Calculated properties

* dissociation of HfF2(OH)⁻ into HfF(OH) and F⁻ in the gas phase: ωB97M-V//ωB97X-D3(BJ) (remark: not checked against measurements) D(0 K) 4.16 eV
* amorphous WO3 with 4.1 OH/nm² (model of the native oxide on W), reaction Ru(C6H6)(chd) → C12H13Ru* + H* (by C-H scission; Ru(C6H6)(chd) = (benzene)(1,3-cyclohexadiene)ruthenium), 1.46 nm² cell: r²SCAN+rVV10 (remark: one patch of a glass that a learned potential made) Bader partial charge on the reacting O atom in the transition-state structure -1.14 e, Bader partial charge on the reacting W atom in the transition-state structure 2.79 e, Bader partial charge on the reacting C atom in the transition-state structure -0.64 e, Bader partial charge on the reacting H atom in the transition-state structure 0.46 e
* methylated a-SiO2 representing SiOCH, with surface densities of 2.8 nm⁻² for Si-CH3 and 1.4 nm⁻² for OH, inhibitor layer of benzotriazole (bound by benzotriazole + OH* → C6H4N3* + H2O), 1.45 nm² cell: HSE06-D3(BJ)//r²SCAN+rVV10 (remark: r2SCAN+rVV10 missed its lab check on layers' densities and losses; another form might fill its gaps; one patch of a glass that a learned potential made; the full layer is unfavourable at 200 °C and 100 Pa; the slab may have a lower form; this layer may not form) saturation coverage, until sites run out or further molecules gain over 0.5 eV less than the first 0.7 molecules per nm²
* gas-phase reaction [Zn(NEtMe)2]2 → 2 Zn(NEtMe)2: r²SCAN-D4//PBE0-D3(BJ) (remark: not checked against measurements) Δ_dissH(298 K) 158.6 kJ/mol
* C2H2 adsorbed on bare NiSi(010), in the setting Pnma, whose b is the shortest axis, coverage 0.89 per nm², intact: vdW-DF2 (remark: not checked against measurements; the thin slab distorts; the surface is metastable, as it has a lower form) E_ads (negative for stable adsorption) -2.15 eV
* bare Cu(111), ordered monolayer of the amine C6H7N (R-NH2 → RNH2*, R = phenyl), 5.21 molecules per nm², 2 per cell: r²SCAN+rVV10 on rev-vdW-DF2 geometries (remark: not checked against measurements; not every molecule is bonded to the surface) per-molecule reaction energy ΔEr (from the uncoated surface and gaseous reactant, ΔEr < 0 favorable) -0.78 eV
* a-In–Ga–Zn–O with cation ratio In:Ga:Zn = 5:1:3, In atom (bonded to 6 O at 2.11 to 2.33 Å), defect-free, quenched sample 4: LAK on r²SCAN geometries (remark: such values missed their lab check, which had only other elements; a learned potential made the glass) ¹¹⁵In nuclear quadrupole coupling constant (C_Q) 220 MHz
* Si(001) surface with a 2×1 surface unit cell and Cl termination, reaction GeH4(g) + Cl* → GeH3* + HCl(g) (exchange with a surface group; the two bonds swap partners) at a surface Ge atom next to Si, 2.36 nm² cell: rev-vdW-DF2//r²SCAN+rVV10 (remark: not checked against measurements) Ea (relative to the adsorbed state) 1.40 eV, transition-state energy relative to the separated reactants 1.27 eV, ΔE‡_rev (adsorbed products) 1.03 eV
* gaseous CBr2I2, name: dibromodiiodomethane: ωB97M-V//ωB97X-D3(BJ) (remark: not checked against measurements) adiabatic ionization energy (AIE) including structural rearrangement of the cation 9.15 eV, E(neutral) − E(anion) with both at the neutral equilibrium geometry 1.12 eV, EA (adiabatic) 1.86 eV, vertical electron detachment energy of the anion 2.77 eV
* freestanding corundum-type Al2O3 (α phase, R-3c) nanosheet with (0001) faces and a thickness of 8 cation layers, indexed on a 4.8 × 4.8 × 13.0 Å cell, with 3 H2O taken up on each face per 20 Å² cell: one-shot HSE06 on r²SCAN+rVV10 orbitals and geometries (remark: not checked against measurements) total energy minus the energies of α-phase bulk (corundum, R-3c) and isolated H2O at 0 K -28.2 meV per cation
* a-In–Ga–Zn–O with cation ratio In:Ga:Zn = 2:1:1, O atom (bonded to 1 In, 1 Ga and 1 Zn; 3.60 Å from the defect) at interstitial H (charge -1; as a hydroxyl; nearest metals In at 2.4 Å, In at 2.6 Å, Zn at 2.6 Å, In at 2.6 Å and In at 3.3 Å): HSE06 on r²SCAN geometries (remark: such values missed their lab check; a learned potential made the glass; it may ionize in a larger cell; metals trap two of the electrons, and in HSE06 such forms are almost never as stable as charge +1) ¹⁷O C_Q 5.93 MHz
* O dangling bond (backed by one Si) with added H near the interface of SiO2 on Si(001), 4.0 Å into the amorphous SiO2 from interface 1: HISS (remark: one site in one model; a lower structure may be missing; the same calculation in HSE06 missed its lab check) BE relative to gas-phase atomic H (EF − EV = 0 in Si, positive = favorable binding) 4.93 eV, E_bind (isolated H atom reference, EF = EV + Eg/2 of Si, > 0 if bound) 4.23 eV, energy gained on binding a free hydrogen atom when the Fermi level lies at the conduction band minimum of silicon 3.53 eV
* the aqueous equilibrium [Sb(OH)3] + HSO4⁻ + H2O + H⁺ ⇌ [Sb(SO4)(OH)(H2O)3], ligand, in any protonation state: sulfate: PBE0-D3(BJ)/SMD//B3LYP-D4 with 12 explicit outer waters (remark: not checked against measurements, and ωB97M-V/SMD's mean absolute error on binding constants is 1.8 log units) log K value for the reaction at 25 °C -0.6
* 4H-SiC (space group P63mc), Zn_Si, 4H polytype, charge 0, spin 1, on the hexagonal site of Si, about Cs symmetry, nucleus: Si with 4 C at 1.87 to 1.90 Å, 3.71 Å from the atom with the most spin, mean of 2 alike: PBEsol on HSE06 geometries net unpaired spin inside the atomic Voronoi polyhedron 0.014 electrons
* unsupported (011) nanosheet comprising 8 cationic layers of orthorhombic Pca21-HfO2, polar axis c, with 2 × (O replaced by 2 F) on each face per 37 Å² cell: one-shot HSE06 on r²SCAN+rVV10 orbitals and geometries (remark: not checked against measurements; includes the effect of the field from its faces' net charge; rough, as the bare film leaves this phase) ΔE per O → 2 F exchange vs. the bare slab (HF in, H2O out, negative if favorable) -1.850 eV
* Si(100)-(2×1):H (one H per dimer atom), reaction Si-H* + GaEt3 → Si-GaEt2* + C2H6 (ligand exchange on a hydrogen-ended surface), 1.18 nm² cell: HSE06-D3(BJ)//r²SCAN+rVV10 (remark: not checked against measurements) adsorption energy E_ads of the reactant (negative = exothermic) -0.77 eV, E(separated products) − E(separated reactants) -1.25 eV, relative energy of the adsorbed product state before desorption (separated reactants = 0) -1.48 eV, ΔE for desorption of the volatile product 0.23 eV
* Ru(0001) with 4.0 F per nm² on its terrace, etch step *RuO3 + *F → RuO3F(g) (the Ru is an adatom, and takes F from the terrace), 1.01 nm² cell: rev-vdW-DF2//r²SCAN+rVV10 (remark: not checked against measurements; its electronic state is in doubt; other bonds change too; the path was followed in a higher electronic state) ΔE_rxn before desorption of the products 0.25 eV
* GaP, Va_Ga, charge -2, spin 1/2, about C3v symmetry, nucleus: P with 3 Ga at 2.35 to 2.36 Å, with the most spin: r²SCAN on HSE06 geometries (remark: the isotropic part lacks core polarization) ³¹P isotropic hyperfine interaction a_iso 538 MHz, ³¹P anisotropic hyperfine coupling constant b (A∥ = a + 2b) 195 MHz
* a-In–Ga–Zn–O with cation ratio In:Ga:Zn = 2:1:2, O atom (bonded to 2 In and 1 Ga; to 2 In, 1 Ga and 1 Zn without the defect; 1.70 Å from the defect) at interstitial H (charge +1; as a hydroxyl; nearest metals Ga at 2.3 Å, Ga at 2.5 Å, Zn at 2.7 Å, Ga at 3.3 Å and In at 3.3 Å): HSE06 on r²SCAN geometries (remark: such values missed their lab check; a learned potential made the glass; includes a lasting rearrangement of the glass) ¹⁷O C_Q -2.76 MHz
* amorphous InGaZnO4, In atom (with a share of the trapped electrons; neighbours O at 2.14 and 2.33 Å; nearest metal Zn at 3.24 Å; 2.86 Å from the defect) at interstitial H (charge -1; as a hydroxyl; nearest metals Ga at 2.3 Å, In at 2.8 Å, In at 2.9 Å, In at 3.2 Å and In at 3.3 Å): r²SCAN (remark: not checked against measurements; a learned potential made the glass; it may ionize in a larger cell; metals trap two of the electrons, and in HSE06 such forms are almost never as stable as charge +1; without the cell's charged background, about 0.2 eV higher per unit of positive charge; with the core hole its sign may differ) initial-state In 1s core-level binding energy shift relative to the In average in the defect-free film -0.07 eV, defect-induced initial-state shift in the In 1s binding energy of the same atom -0.67 eV
* B interstitial at the Σ5 (310)[001] symmetric tilt GB of CsCl-structured RuAl, 1.18 solute atoms per nm²: r²SCAN (remark: not checked against measurements) segregation energy from the same sort of site in bulk RuAl (negative if bound) at the most stable site -1.36 eV
* polar orthorhombic (Pca21) ZrO2, (001) film at +2% biaxial strain: G0W0@r²SCAN on r²SCAN+rVV10 geometries (remark: not checked against measurements) computed Eg 5.74 eV
* the gas-phase reaction Mo(NEtMe)6 → Mo(NHMe)(NEtMe)5 + C2H4: transition-state theory on PBE0-D3(BJ) (remark: not checked against measurements) decadic logarithm of k∞ in s⁻¹ at a temperature of 200 °C -14.6, decadic logarithm of k∞ in s⁻¹ at a temperature of 300 °C -9.6, decadic logarithm of k∞ in s⁻¹ at a temperature of 400 °C -6.1
* (001)-oriented polar orthorhombic Hf0.5Zr0.5O2 (space group Pca2_1) between short-circuited (110)-oriented molybdenum electrodes, 8 cation planes thick, ordered alloy, bcc Mo strained to fit the film, abrupt single-domain model, polarization counted from cubic fluorite, with Y in place of all the outermost cations and 1/2 O removed for each outermost cation at its top interface, polarized toward the top interface: TASK on r²SCAN+rVV10 geometries (remark: not checked against measurements) out-of-plane electric field in the film (negative when opposite to the polarization) -4.1 MV/cm
* β-Si3N4(0001) surface terminated with 6.0 OH nm⁻² and 6.0 NH nm⁻², reaction O-H* + MoCp2H2 → O-MoH(C5H5)2* + H2 (MoCp2H2 = bis(cyclopentadienyl)dihydridomolybdenum), 1.50 nm² cell: optB88-vdW//r²SCAN+rVV10 (remark: not checked against measurements; the slab has a lower form) ΔE_rxn (separated reactants → adsorbed products) -0.82 eV, ΔE, separated reactants → separated products -0.72 eV, reaction energy for desorption of the gaseous product 0.10 eV
* the gas-phase dissociative electron attachment e⁻ + SiH(NH2)2 → Si(NH2)2 + H⁻: r²SCAN-D4//ωB97X-D3(BJ) (remark: not checked against measurements) thermodynamic energy threshold E_thr at 0 K 1.22 eV
* an interstitial O2 molecule in amorphous In-Ga-Zn oxide (In:Ga:Zn = 1:1:4), at a site beside a void where it rests at charge 0 as a triplet O2 molecule, with O bonded to no metal, and O bonded to Zn at 2.30 Å: HISS (remark: a learned potential made the glass; not checked against measurements, and a related check on crystals missed; one site in one model; includes a lasting rearrangement of the glass) effective electron–electron correlation energy U 0.14 eV
* monoclinic P21/c ZrO2 doped with 3.12% C on the cation sites, stress-free, one quasi-random Zr31CO64 cell: HSE06 on r²SCAN+rVV10 geometries (remark: not checked against measurements) E − E_Pca2_1 -66.9 meV per formula unit
* second transition state in the aqueous cleavage of the Si-O bond of Si(OH)3-OH by H2PO4⁻, 3 further explicit waters, etchant at 1 mol/L, associative path; at this point: Si-O breaks: ωB97M-V/SMD//B3LYP-D4 Wiberg bond index of the Si–O bond to the leaving group 0.23, intrinsic atomic orbital (IAO) charge on the Si center 1.90 e, IAO charge on the leaving O -0.73 e
* ZnTe (space group F-43m), Li_Zn at the (111) CTB, a rotation twin, charge -1: PBEsol on r²SCAN geometries (remark: not checked against measurements) dopant segregation energy at the site closest to the fault plane, taken from the side of the polar fault with the lower dopant energy, negative values meaning segregation is favored 0.001 eV
* layered hexagonal phase of Al0.75Sc0.25N with a gallium cation fraction of 50%, constrained to stay flat, stress-free, one quasi-random Ga24Sc12Al12N48 cell: r²SCAN+rVV10 effective coordination of N atoms 4.2, average length of bonds to N 2.012 Å
* Co(0001) (clean surface), surface Co atom (bonded to 9 Co, and to O of the adsorbate; 0.2 Å above the adsorbate-free surface's top heavy atom) beside intact adsorbed HCOOH, coverage 1.19 per nm²: RPBE ΔSCF on r²SCAN+rVV10 geometries (remark: its calibration, in a metal, may not carry over; about the mean of a spin-split line) Fermi-referenced Co 2p3/2 XPS binding energy calibrated to a single measured peak 778.16 eV